Ti2Nb2CN3 (P4mm), (110) surface, 6.5 Å film
functional: r²SCAN+rVV10
average DOS within approximately ±0.2 eV of the Fermi level: 0.425 states/eV per atom

Zn8InMg3Ca2 (P-4m2)
functional: DFT-r2SCAN
ΔE_mix vs. I4/mmm CaMg2Zn4 and I4/mmm CaIn2Zn4: -32.01 meV/atom

AgHfSc, thin film exposing the (001) face, ~12 Å thick ({001} of the parent tetragonal lattice)
functional: optB86b-vdW
workfunction: 3.92 eV

Co2FeScC (P4/mmm)
functional: MACE-MPA-0 (machine-learned potential)
volume per atom: 11.1 Å3/atom